Computed values

formula, system, method, remark, adsorption energy E_ads (negative = exothermic) [eV]
"CF4(ads) on Si0.5Ge0.5(100)-(2×1)-Cl, with two Cl per dimer, one on each atom", "molecular adsorption, coverage 0.82 nm⁻²", ωB97M-V//r2SCAN+rVV10, not checked against measurements; one random arrangement of the alloy, -0.14
"InMe2(OiPr) adsorbed on hydroxylated α-Al2O3(0001), with 15.3 bridging OH per nm²", "molecular adsorption, coverage 0.73 nm⁻²", HSE06-D3//r2SCAN+rVV10, "not checked against measurements; counts from the monomer, though the vapour can be largely dimers", -2.15